Computed values

formula, case, method, remark, segregation energy from a substitutional site in bulk Ru (negative if bound) [eV]
Mn at the (20-21)[1-210] symmetric tilt grain boundary of hcp Ru, "replacing the least crowded ruthenium atom, one solute atom for every 0.72 nm²", r²SCAN, this method missed its lab check, -0.41